1. TaZrTe2S2 in P2/m: GGA-PBEsol (remark: doubtful: it includes the strain energy of another functional's geometry) enthalpy of mixing ΔH_mix from the P2/m end members TaZrS₄ and TaZrTe₄ 16.29 meV atom⁻¹